We ran r²SCAN on orthorhombic HfIrGa2 [Cmcm, no. 63] and found that its Ga 4p PDOS per atom integrated over occupied states is 2.3 and its E_F-referenced center of mass of the occupied Ga 4p partial DOS is -3.76 eV.